According to r2SCAN on r2SCAN+rVV10 geometries, a free-standing (100) film of 6 cation layers cut from polar orthorhombic (Pca21) ZrO2 (polar axis c, 1×2 cell, bare, doped with 1 Hf for Zr per 51 Å² cell, dopants in the outermost cation layer) (remark: not checked against measurements; the doped film is only metastable) has a solution energy (taking up monoclinic HfO2 and giving off monoclinic ZrO2) of 0.097 eV per Hf and a change on doping in the vacuum-level step (face near the dopants minus far face) of 0.05 eV.